{"formula": "melt-quenched amorphous Si₀.₈₈Ge₀.₀₇B₀.₀₅O₁.₉₇₅", "xc": "r2SCAN with HSE06's shift", "remark": "a learned potential made the glass", "calculated Tauc gap [eV]": 6.331, "refractive index at 633 nm": 1.487}
{"formula": "melt-quenched amorphous Si₀.₈₂Mg₀.₁₈OxNy (N/(N+O) = 0.14)", "xc": "r2SCAN with HSE06's shift", "remark": "a learned potential made the glass", "calculated Tauc gap [eV]": 6.116, "refractive index at 633 nm": 1.589}